First-principles data

[r2SCAN] Ga8SbAs7 (F-43m), at 300 K: lattice thermal conductivity = 28 W/(m K), isotopically pure lattice thermal conductivity = 28 W/(m K), lattice thermal conductivity in 100 nm grains = 11 W/(m K), lattice thermal diffusivity = 17 mm²/s, isochoric heat capacity = 1.65 MJ/(m³ K), heat capacity weighted anharmonic linewidth percent of frequency = 0.50